Computed values

Calculations on B1 Li1 Mg1 N2 (No. 119) with hybrid DFT (HSE06) yield a computed band gap E_g of 3.86 eV.
Calculations on Ag1 Cl4 Cu3 (No. 121) with DFT-PBEsol yield an electron band mass of 0.18 m_e.
With DFT (r2SCAN), we obtain for Hf3 In1 Ti2 (No. 65) (under an applied pressure of 6 GPa) a maximum first-shell Ti–neighbour separation r_max of 3.107 Å and a volume change of -4.910 %.
With DFT (r2SCAN), we obtain for Al3 Cu1 Ni2 (No. 65) a formation energy per atom of -0.55 eV per atom.